Simulation summary

Calculations on TlNi2S2 in I4/mmm with r2SCAN yield a mean spins with what they induce (Ni) of 1.28 μB.
Calculations on NaFe3V3O12 in P1 with HSE06 yield a sizes of the largest moments within atomic spheres (Fe) of 4.03 μB and a sizes of the largest moments within atomic spheres (O) of 0.15 μB.